r²SCAN gives Pr3HoO6 (space group R-3) a formation enthalpy of -3.67 eV per atom.

r²SCAN+rVV10 predicts that BaIn2Te2Se2 (space group F222) has a formation enthalpy of -1.06 eV per atom.

r²SCAN+U gives CaVSi4O11 (space group Pna2_1) a formation enthalpy of -3.03 eV per atom.

r²SCAN gives Th2MgGe2 (space group P4/mbm) a formation enthalpy of -0.67 eV per atom.

r²SCAN+U gives SrCo2(AsO4)2 (space group I4_1cd) a formation enthalpy of -1.84 eV per atom.

r²SCAN+rVV10 gives Sc3TiO (space group Pm-3m) (NSP calculation) a formation enthalpy of -1.17 eV per atom.

r²SCAN+rVV10 gives Bi2SeS2 (space group Pnma) a formation enthalpy of -0.43 eV per atom.

r²SCAN predicts that CaPt3Al2 (space group P6/mmm) has a formation enthalpy of -1.12 eV per atom.

r²SCAN predicts that Ag2In2GeS6 (space group Cc) has a formation enthalpy of -0.53 eV per atom.

PBE0 gives LiAg7Au8F32 (space group I422) a formation enthalpy of -1.26 eV per atom.

r²SCAN predicts that MoMnB2 (space group Pmmn) has a formation enthalpy of -0.49 eV per atom.

r²SCAN predicts that Zr3Ga3Al (space group C2/m) has a formation enthalpy of -0.68 eV per atom.

r²SCAN+rVV10 gives AlTaCl8 (space group Cmcm) a formation enthalpy of -1.71 eV per atom.

r²SCAN+rVV10 predicts that Li6CdPb (space group R-3m) has a formation enthalpy of -0.27 eV per atom.

r²SCAN predicts that NbNi4Rh (space group Cm) has a formation enthalpy of -0.18 eV per atom.

r²SCAN gives Ba2Y(BO3)2Cl (space group P2_1/m) a formation enthalpy of -3.20 eV per atom.

r²SCAN predicts that Pd17In4Se4 (space group I4/m) has a formation enthalpy of -0.43 eV per atom.

r²SCAN gives Na2ZrS3 (space group C2/m) a formation enthalpy of -1.72 eV per atom.

r²SCAN gives LaVO3 (space group Pnma) a formation enthalpy of -3.29 eV per atom.

r²SCAN+rVV10 predicts that full-Heusler Li2TlBi has a formation enthalpy of -0.41 eV per atom.

r²SCAN gives YWN2 (space group Pnma) a formation enthalpy of -1.25 eV per atom.

r²SCAN predicts that ScNiCu (space group Imma) has a formation enthalpy of -0.35 eV per atom.

r²SCANh gives PdSe (space group P4_2/m) a formation enthalpy of -0.46 eV per atom.

r²SCANh predicts that CaMg17Zn18Se18S18 (space group P3m1) has a formation enthalpy of -1.29 eV per atom.

r²SCAN predicts that MgZn3O4 (space group P-43m) has a formation enthalpy of -1.94 eV per atom.

HSE06 predicts that BaSn2O5 (space group Pnma) has a formation enthalpy of -1.98 eV per atom.

r²SCAN+rVV10 gives CoIn24As7Te24 (space group P1) a formation enthalpy of -0.34 eV per atom.

r²SCAN+rVV10 gives Sc5Co2In4 (space group Pbam) a formation enthalpy of -0.50 eV per atom.

r²SCAN gives Ba3Nb2O8 (space group C2/c) (no spin) a formation enthalpy of -3.16 eV per atom.

GGA-PBEsol predicts that V3GeN (space group Cmcm) has a formation enthalpy of -0.84 eV per atom.

r²SCAN gives Ti5GaSb2 (space group I4/mcm) a formation enthalpy of -0.62 eV per atom.

r²SCANh predicts that Zn8PdAl15O32 (space group C2/m) has a formation enthalpy of -2.79 eV per atom.